Simulation summary

Crystal  Symmetry  Case  Theory  Remark  Result
RuRh  C2  +0.5% biaxial strain in the (010) plane  DFT-r2SCAN  -  density of states within about 0.2 eV of the Fermi level 0.942 states/eV per atom; energy relative to the unstrained cell 1.206 meV/atom; mean in-plane stress, positive in tension 3.073 GPa
MoW<sub>3</sub>  Ama2  -  DFT-r2SCAN  doubtful  density of states within about 0.2 eV of the Fermi level 0.374 states/eV per atom